First-principles data

Ba2SrRuO6 (space group Fm-3m) / PET-OMat-S (machine-learned potential) / shear modulus (Hill average): 37.75 GPa / Young's modulus (Hill average): 100.8 GPa / elastic constant C11: 196.5 GPa / elastic constant C12: 54.09 GPa / elastic constant C44: 23.97 GPa / Poisson's ratio (Hill average): 0.335
CsBi2 (space group Fd-3m), on the lattice of RbBi2 / MACE-MPA-0 (machine-learned potential) / shear modulus (Hill average): 12.71 GPa / Young's modulus (Hill average): 34.14 GPa / elastic constant C11: 56.59 GPa / elastic constant C12: 26.09 GPa / elastic constant C44: 11.25 GPa / Poisson's ratio (Hill average): 0.343
CoCuP (space group F-43m) / PET-OMat-S (machine-learned potential) / shear modulus (Hill average): 47.33 GPa / Young's modulus (Hill average): 129.4 GPa / elastic constant C11: 210.0 GPa / elastic constant C12: 137.9 GPa / elastic constant C44: 56.79 GPa / Poisson's ratio (Hill average): 0.367
Fe2Rh5Pd (space group I4/mmm) / MACE-MPA-0 (machine-learned potential) / shear modulus (Hill average): 115.4 GPa / Young's modulus (Hill average): 294.7 GPa / highest zone-centre vibration of the computed cell: 251.1 cm⁻¹ / Poisson's ratio (Hill average): 0.276 / longitudinal speed of sound in a polycrystal: 5.883 km/s / transverse speed of sound in a polycrystal: 3.270 km/s
La2Au2Cu (space group C2/m) / PET-MAD-S 1.6 (machine-learned potential) / shear modulus (Hill average): 17.79 GPa / Young's modulus (Hill average): 48.80 GPa / Poisson's ratio (Hill average): 0.371 / longitudinal speed of sound in a polycrystal: 2.935 km/s / transverse speed of sound in a polycrystal: 1.328 km/s / elastic Debye temperature: 154.1 K
CaCu2Ga (space group R-3m), on the lattice of CaCu2Al / MACE-MPA-0 (machine-learned potential) / shear modulus (Hill average): 26.61 GPa / Young's modulus (Hill average): 67.28 GPa / elastic constant C11: 132.7 GPa / elastic constant C12: 50.72 GPa / elastic constant C13: 11.49 GPa / elastic constant C33: 61.68 GPa
Mo3GaC2 (space group P63/mmc) / PET-OMat-S (machine-learned potential) / shear modulus (Hill average): 100.7 GPa / Young's modulus (Hill average): 258.7 GPa / elastic constant C11: 313.9 GPa / elastic constant C12: 111.6 GPa / elastic constant C13: 162.7 GPa / elastic constant C33: 304.2 GPa
AuPd4NiSn2 (space group Amm2) / SevenNet-0 (machine-learned potential) / shear modulus (Hill average): 16.58 GPa / Young's modulus (Hill average): 47.85 GPa / Poisson's ratio (Hill average): 0.443 / longitudinal speed of sound in a polycrystal: 3.744 km/s / transverse speed of sound in a polycrystal: 1.197 km/s / elastic Debye temperature: 159.4 K